Calculated properties

| crystal | case | method | remark | result |
|---|---|---|---|---|
| Sb_4 cluster on the clean Ta-terminated θ-TaN(0001) surface | lowest-energy isomer identified, without surface reaction | DFT (PBEsol) | the same calculation in r2SCAN+rVV10 missed its lab check; a much lower form may have been missed; a larger cell may hold a lower, longer shape; the heaped form may be barely stable, or a saddle | binding energy per atom against isolated adatoms (positive if bound) -0.11 eV; energy to detach one atom as an isolated adatom -0.09 eV; binding energy per atom against free atoms (positive if bound) 5.19 eV; energy to split into adsorbed clusters of 2 and 2 atoms 0.32 eV |
| In_2 on clean Ge(100)-p(2×2) with buckled dimers | lowest-energy isomer identified, without surface reaction | HSE06+D3(BJ)//r²SCAN+rVV10 | the same calculation in r2SCAN+rVV10 missed its lab check; may include a change of the surface itself | binding energy per atom against isolated adatoms (positive if bound) 0.35 eV; energy to detach one atom as an isolated adatom 0.71 eV; binding energy per atom against free atoms (positive if bound) 2.79 eV |
| 3-atom Mo cluster on H-covered Si(100)-(2×1), each dimer atom bearing one H | lowest energy found, reactions with the surface allowed | DFT (PBEsol) | the same calculation in r2SCAN+rVV10 missed its lab check; an atom lies within the surface; includes the cost of raising sunken adatoms to the surface; it reacts with the surface, and a lower structure may well be missing | binding energy per atom against isolated adatoms (positive if bound) 0.32 eV |
| a 5-atom Zn cluster on bare rutile TiO2(110) | lowest form found, unreacted with the surface | r²SCAN+rVV10 | this method missed its lab check; depends on the slab's thickness; the flat form isn't level | binding energy per atom against isolated adatoms (positive if bound) 0.64 eV; energy to detach one atom as an isolated adatom 0.35 eV; energy per atom relative to the bulk metal 0.65 eV; binding energy per atom against free atoms (positive if bound) 1.03 eV; energy to split into adsorbed clusters of 3 and 2 atoms 0.03 eV |
| Nb_2 cluster on a 1T-HfS2 monolayer | lowest-energy isomer identified, without surface reaction | rev-vdW-DF2 | the same calculation in r2SCAN+rVV10 missed its lab check | binding energy per atom against isolated adatoms (positive if bound) -0.04 eV; energy to detach one atom as an isolated adatom -0.08 eV; energy per atom relative to the bulk metal 2.16 eV |
| Nb_2 on clean α-Al2O3(0001) | lowest-energy isomer identified, without surface reaction | DFT (PBEsol) | the same calculation in r2SCAN+rVV10 missed its lab check | binding energy per atom against isolated adatoms (positive if bound) 0.99 eV; energy to detach one atom as an isolated adatom 1.99 eV; energy per atom relative to the bulk metal 3.21 eV |
| SiO2(101)-supported Fe_4 (α-cristobalite phase, 2.4 –OSiMe3 and 2.4 –OH per nm² of surface) | lowest-energy isomer identified, without surface reaction | HSE06+D3(BJ)//r²SCAN+rVV10 | the same calculation in r2SCAN+rVV10 missed its lab check; may include a change of the surface itself; an atom lies within the surface; rests on an intact structure that is metastable against reacting with the surface | binding energy per atom against isolated adatoms (positive if bound) 0.88 eV; binding energy per atom against free atoms (positive if bound) 1.42 eV; energy to split into adsorbed clusters of 2 and 2 atoms 2.46 eV |
| In_2/4H-SiC(0001) with each topmost Si atom capped by one H | lowest-energy isomer identified, without surface reaction | DFT (PBEsol) | the same calculation in r2SCAN+rVV10 missed its lab check | binding energy per atom against isolated adatoms (positive if bound) 0.49 eV; energy to detach one atom as an isolated adatom 0.98 eV; binding energy per atom against free atoms (positive if bound) 0.98 eV |
| 4-atom Mo cluster on the bare GaN(10-10) surface | lowest-energy isomer identified, without surface reaction | r²SCAN+rVV10 | this method missed its lab check; the intact adatom is only metastable; rests on an intact structure that is metastable against reacting with the surface | binding energy per atom against isolated adatoms (positive if bound) 1.21 eV; energy to detach one atom as an isolated adatom 1.85 eV |
| adsorbed magnesium cluster of 4 atoms on clean monoclinic HfO2(-111) | lowest-energy isomer identified, without surface reaction | r²SCAN+rVV10 | this method missed its lab check; rests on an intact structure that is metastable against reacting with the surface; the flat form isn't level | binding energy per atom against isolated adatoms (positive if bound) 0.27 eV; energy to detach one atom as an isolated adatom 0.26 eV |
| 4-atom Pt cluster on the bare RuO2(110) surface | lowest-energy isomer identified, without surface reaction | r²SCAN+rVV10 | this method missed its lab check; the slab's magnetism may be an artefact | binding energy per atom against isolated adatoms (positive if bound) 1.17 eV; energy to detach one atom as an isolated adatom 1.84 eV; energy per atom relative to the bulk metal 1.48 eV; binding energy per atom against free atoms (positive if bound) 4.63 eV; energy to split into adsorbed clusters of 2 and 2 atoms 2.13 eV |
| adsorbed copper cluster of 5 atoms on clean monoclinic WO3(001) | lowest-energy isomer identified, without surface reaction | DFT (PBEsol) | the same calculation in r2SCAN+rVV10 missed its lab check | binding energy per atom against isolated adatoms (positive if bound) -0.47 eV; energy to detach one atom as an isolated adatom -0.71 eV; energy per atom relative to the bulk metal 1.01 eV; binding energy per atom against free atoms (positive if bound) 3.07 eV; energy to split into adsorbed clusters of 3 and 2 atoms -0.18 eV |
| Al_4 on F-terminated TiN(111), F filling every site of the next N layer | lowest-energy isomer identified, without surface reaction | r²SCAN+rVV10 | this method missed its lab check; the intact adatom is only metastable; rests on an intact structure that is metastable against reacting with the surface; an idealized termination | binding energy per atom against isolated adatoms (positive if bound) 0.68 eV; energy to detach one atom as an isolated adatom 1.24 eV |
| 3-atom Rh nanocluster on Mo(110) with O occupying threefold hollows in a (2×1) superstructure at 50% of a monolayer | lowest energy found, reactions with the surface allowed | r²SCAN+rVV10 | this method missed its lab check; may include a change of the surface itself; it reacts with the surface, and a lower structure may well be missing | binding energy per atom against isolated adatoms (positive if bound) 0.40 eV |
| a 6-atom Mn cluster on bare TiC(100) | lowest form found, unreacted with the surface | DFT (PBEsol) | the same calculation in r2SCAN+rVV10 missed its lab check | binding energy per atom against isolated adatoms (positive if bound) 1.09 eV; energy to detach one atom as an isolated adatom 1.33 eV; binding energy per atom against free atoms (positive if bound) 3.56 eV; energy to split into adsorbed clusters of 4 and 2 atoms 1.40 eV; energy to split into adsorbed clusters of 3 and 3 atoms 2.23 eV |
| Fe_6 cluster adsorbed on Ta(110) | lowest-energy isomer identified, without surface reaction | RPBE | the same calculation in r2SCAN+rVV10 missed its lab check | binding energy per atom against isolated adatoms (positive if bound) 0.15 eV; energy to detach one atom as an isolated adatom 0.22 eV; energy per atom relative to the bulk metal 0.14 eV; binding energy per atom against free atoms (positive if bound) 4.13 eV; energy to split into adsorbed clusters of 4 and 2 atoms 0.31 eV; energy to split into adsorbed clusters of 3 and 3 atoms 0.32 eV |
| Sb_6 cluster adsorbed on Pt(111) | lowest-energy isomer identified, without surface reaction | RPBE | the same calculation in r2SCAN+rVV10 missed its lab check; a larger cell may hold a lower, longer shape | binding energy per atom against isolated adatoms (positive if bound) -0.54 eV; energy to detach one atom as an isolated adatom -0.89 eV; binding energy per atom against free atoms (positive if bound) 3.65 eV |